First-principles data

According to r²SCAN, a (100) film of HfZrSn2S8 (about 12 Å thick, with Se for the outermost S) has an ionization potential of 5.9 eV.
According to TASK, MgScCo4B4 [P4/mmm] has a density of states within about 0.4 eV of the Fermi level of 0.367 states/eV per atom.
At the PET-OMat-S (machine-learned potential) level, Zr2Sn [P6_3/mmc] shows a formation energy of -0.5 eV per atom.
According to mBEEF, a substitutional Zn impurity at the Al site (Zn_Al) (site 1 of 3) in AgAl [P3m1] (16.7% Zn substitution) has a density of states within about 0.4 eV of the Fermi level of 0.306 states/eV per atom.
According to r²SCAN, a substitutional Al impurity at the Sc site (Al_Sc) in ScAgZrSe4 [Imma] (substitution level 1/4) has a calculated widest gap near the Fermi level of 0.560 eV and a calculated gap between filled and empty levels of 0.560 eV.
According to r²SCAN, a (001)-oriented surface of PtNiZn3 [C2/c] (8.6 Å slab) has a surface energy of 1.3 J/m².
According to HSE06, a neutral interstitial H atom (H_i) in ordered Cd0.375Hg0.625Te [Cm] (32-atom supercell) has a calculated widest gap near the Fermi level of 0.300 eV and a calculated gap between filled and empty levels of 0.000 eV.
According to r²SCAN+D3(BJ)-ATM, a sheet of Sb2OSSe [C2/m] (1 layer) has a calculated band gap of 2.1 eV.
At the r²SCAN level, a (001)-oriented surface of AuSn3Sb [P2_1/c] (12.0 Å slab) shows a work function of 4.1 eV.
According to HSE06, a (100)-oriented surface of YTaN2O [Pnma] (11.4 Å slab) has an ionization potential of 6.1 eV.
According to r²SCAN, Zr2Ni2GaSb [Fdd2] has a lattice constant a of 8.489 Å, a lattice constant b of 8.497 Å and a lattice constant c of 11.98 Å.
According to SevenNet-l3i5 (machine-learned potential), a neutral Rb monovacancy (V_Rb) (6-fold site) in Rb3RhF6 [P-1] (30 atoms per supercell, pure elements as reference) has a formation energy of 3.1 eV.
At the r²SCAN level, a (11-20)-oriented surface of SrNiAl2 [R3m] (8.4 Å slab) shows a work function of 3.5 eV.
At the rev-vdW-DF2 level, a sheet of rhombohedral CrCl3 [R-3] (2 layers) shows a net magnetic moment of 0.8 μB per atom.
At the PET-OMat-S (machine-learned potential) level, Nb2Cu3Al [P6_3/mmc] shows a volume of 14 Å³ per atom.
According to r²SCAN, ZnCd5SnO8 [Immm] has a volume of 13 Å³ per atom.